DFT results

Formula	Symmetry	Case	Theory	Remark	Result
Ti3Cu3O	Fd-3m	F substituting for O, 1 in 4	SevenNet-0 (machine-learned potential)	-	substitution energy E_sub 1.96 eV
IrZrSi	Pnma	(100) surface, 13.0 Å thin film	vdW-DF2	-	electron work function 4.64 eV
Zn2PdBa	Cmcm	-	SevenNet-0 (machine-learned potential)	doubtful: it relaxed to a cell whose proportions differ from the given one's by over 8%	average volume per atom 24.3 Å3/atom
RhCsSe2	P-3m1	-	SevenNet-0 (machine-learned potential)	-	shear modulus (VRH average) 17.87 GPa; modulus of elasticity (Hill average) 47.90 GPa; C11 87.71 GPa; C12 47.08 GPa; C13 30.40 GPa; C33 66.95 GPa
Sr3AsClBr2	P4/mmm	I incorporated on the Br sublattice, 1 out of 8	PBEsol	-	substitution energy E_sub 0.71 eV
CdSrRaSb2	Cmc21	-	LAK	doubtful: it includes the strain energy of another functional's geometry	ΔE_f -0.93 eV/atom
Cu5Co2	R-3m	Ga incorporated on the Co sublattice, 12.5% Ga substitution	r2SCAN	-	density of states N(E) averaged over approximately E_F ± 0.4 eV 0.496 states/eV per atom; DOS spin polarization near E_F -43.51 %; total spin moment m_s of the cell 12.08 Bohr magnetons; largest on-site spin moment 1.912 Bohr magnetons
GaZnFe4	C2/m	(010) surface, 8.1 Å thin film	HSE06	-	magnetic moment 1.89 μB per atom
beta-Hf	-	-	PET-OMat-S (machine-learned potential)	-	C11 71.05 GPa; C12 94.12 GPa; C44 48.98 GPa
PbCr2Tl2O8	R-3m	neutral Cr-on-Tl antisite defect, simulation box of 26 atoms	PBEsol	-	total spin moment m_s of the cell 5 Bohr magnetons; largest on-site spin moment 2.415 Bohr magnetons
RhMg2Sr	Cmcm	-	LDA	doubtful: it includes the strain energy of another functional's geometry	ΔE_f -0.30 eV/atom
WNb2TaSe8	Pmm2	neutral O interstitial defect, simulation box of 24 atoms	HSE06+D3(BJ)	doubtful: the cells may differ in a second way, such as a distortion that only some of them made, so their differences needn't come from the stated change	density of states N(E) averaged over approximately E_F ± 0.4 eV 0.267 states/eV per atom
ZnCu2SiS4	Pmn21	Sn incorporated on the Cu sublattice, 1 out of 8	r2SCAN	-	substitution energy E_sub 3.05 eV
VP4	C2/m	(001) surface, 4.9 Å thin film	LDA	-	calculated energy band gap 0.00 eV
Ag2HgSiSe3Te	Cm	(010) surface, 8.3 Å film	r2SCAN	-	γ_surf 0.25 J m-2
NiCo8MoTa2	P3m1	neutral Ni-on-Co antisite defect (next to 7 Co, 1 Mo, 1 Ni and 3 Ta), pure-element reservoirs, 36-atom supercell	PBEsol	-	energy of formation -0.09 eV